Simulation summary

Compound & Symmetry & Functional & Remark & Result \\
\hline
LaSi2Sb & P4/mmm & LAK & doubtful & N(E) within ~0.4 eV of E_F 0.513 states/eV per atom \\
V2CoHfGe2 & I4mm & LDA & - & N(E) within ~0.4 eV of E_F 0.935 states/eV per atom \\
HfKTe2 & R3m & r2SCAN & - & N(E) within ~0.4 eV of E_F 0.483 states/eV per atom; Γ-point frequency of the computational cell's topmost phonon branch 177.2 cm⁻¹ \\
SrNi2Si2N & Fmmm & HISS & - & N(E) within ~0.4 eV of E_F 0.243 states/eV per atom \\
Pt4HfSe9Te & P3m1 & rVV10 & - & N(E) within ~0.4 eV of E_F 0.297 states/eV per atom; Hill-averaged shear modulus G_H 27.41 GPa; Young's modulus (Voigt–Reuss–Hill average) 68.80 GPa; stiffness matrix element C11 137.3 GPa; stiffness matrix element C12 42.42 GPa; stiffness matrix element C13 27.10 GPa \\
Mn2FeCoHfZrSi4 & P2 & r2SCAN+rVV10 & - & N(E) within ~0.4 eV of E_F 0.512 states/eV per atom; near-E_F spin polarization 3.08 %; largest local magnetic moment (spin contribution) 2.911 μB; mixing energy relative to Mn2Fe2HfZrSi4 and Mn2Co2HfZrSi4 in the C222 structure -33.12 meV/atom \\
Pb3SnLa4O4 & I4mm & rev-vdW-DF2 & doubtful & N(E) within ~0.4 eV of E_F 0.314 states/eV per atom \\
TaV2Pd2 & Fmmm & PBEsol & doubtful: it relaxed to a cell whose proportions differ from the given one's by over 8% & N(E) within ~0.4 eV of E_F 0.962 states/eV per atom; Γ-point frequency of the computational cell's topmost phonon branch 260.7 cm⁻¹; mixing energy relative to Ta3Pd2 and V3Pd2 in the I4/mmm structure 63.78 meV/atom \\
Zr6AgIn & Pm-3 & TM & - & N(E) within ~0.4 eV of E_F 0.995 states/eV per atom \\
V2ZrHf3N6 & P-6m2 & rVV10 & - & N(E) within ~0.4 eV of E_F 0.546 states/eV per atom \\
TiZr2O & C2/c & r2SCAN & - & N(E) within ~0.4 eV of E_F 0.634 states/eV per atom; Γ-point frequency of the computational cell's topmost phonon branch 477.8 cm⁻¹; mixing energy relative to Zr3O and Ti3O in the R-3c structure 45.94 meV/atom \\
La2Mg & P4/mmm & PBEsol & - & N(E) within ~0.4 eV of E_F 1.208 states/eV per atom \\
In4PtPd7 & P-1 & HSE06 & - & N(E) within ~0.4 eV of E_F 0.256 states/eV per atom; mixing energy relative to Pd2In and Pt2In in the C2/m structure 2.226 meV/atom \\
Co6Lu2YCa3 & Cmmm & r2SCAN & - & N(E) within ~0.4 eV of E_F 0.820 states/eV per atom \\
SnAl2Pt9 & P-3m1 & PBEsol & - & N(E) within ~0.4 eV of E_F 0.514 states/eV per atom; Hill-averaged shear modulus G_H 96.87 GPa; Young's modulus (Voigt–Reuss–Hill average) 256.9 GPa; stiffness matrix element C11 384.5 GPa; stiffness matrix element C12 182.9 GPa; stiffness matrix element C13 173.1 GPa \\
In2Sb2Te5Se & Pm & rVV10 & - & N(E) within ~0.4 eV of E_F 0.257 states/eV per atom; Γ-point frequency of the computational cell's topmost phonon branch 155.9 cm⁻¹; mixing energy relative to InSbTe3 and InSbSe3 in the R3m structure 0.262 meV/atom \\
In3Al & P6_3/mmc & vdW-DF-C09 & - & N(E) within ~0.4 eV of E_F 0.467 states/eV per atom \\
Ga2AlZn6V3 & C2/m & PBEsol & - & N(E) within ~0.4 eV of E_F 0.409 states/eV per atom; Hill-averaged shear modulus G_H 86.27 GPa; Young's modulus (Voigt–Reuss–Hill average) 213.6 GPa; Γ-point frequency of the computational cell's topmost phonon branch 354.8 cm⁻¹; mixing energy relative to VZn2Ga and VZn2Al in the P4/mmm structure 0.686 meV/atom; Poisson's ratio from the Hill-averaged bulk and shear moduli 0.238 \\
Zr4CN & Cmmm & LDA & - & N(E) within ~0.4 eV of E_F 0.632 states/eV per atom \\
Lu2SiGeS2 & P-4m2 & SG4 & - & N(E) within ~0.4 eV of E_F 0.294 states/eV per atom; mixing energy relative to LuGeS and LuSiS in the P4/nmm structure 3.660 meV/atom \\
Sn7InAu2 & P1 & r2SCAN+SOC & - & N(E) within ~0.4 eV of E_F 0.385 states/eV per atom \\
Al3Mo8B & P422 & BLYP & - & N(E) within ~0.4 eV of E_F 0.719 states/eV per atom \\
Al3NiRh2 & P4/mmm & TPSS & - & N(E) within ~0.4 eV of E_F 0.387 states/eV per atom \\
HgZnLaMg2 & Cmcm & optB86b-vdW & - & N(E) within ~0.4 eV of E_F 0.747 states/eV per atom \\
Ir6TiHf & Fm-3m & optB88-vdW & - & N(E) within ~0.4 eV of E_F 0.760 states/eV per atom; Γ-point frequency of the computational cell's topmost phonon branch 211.1 cm⁻¹ \\
AlB2-type VB2 & P6/mmm & HSE06 & - & N(E) within ~0.4 eV of E_F 0.293 states/eV per atom \\
Ga2BiSbS4 & P2 & r2SCAN+rVV10 & - & N(E) within ~0.4 eV of E_F 0.114 states/eV per atom \\
Ba2Te2Se3S & Fmm2 & r2SCAN & - & N(E) within ~0.4 eV of E_F 0.176 states/eV per atom; Γ-point frequency of the computational cell's topmost phonon branch 188.9 cm⁻¹ \\
Ga3Rh2Ru & P4/mmm & HSE06 & - & N(E) within ~0.4 eV of E_F 0.182 states/eV per atom \\
Hf3Ba3Sb5P & Cm & HSE06 & - & N(E) within ~0.4 eV of E_F 0.163 states/eV per atom; mixing energy relative to BaHfP2 and BaHfSb2 in the R-3m structure 16.70 meV/atom \\
GaZn3Mn4Ge4 & Amm2 & LDA & - & N(E) within ~0.4 eV of E_F 0.488 states/eV per atom; near-E_F spin polarization -23.57 %; largest local magnetic moment (spin contribution) 2.453 μB \\
WRh2Cu & Fmmm & optB88-vdW & - & N(E) within ~0.4 eV of E_F 0.510 states/eV per atom \\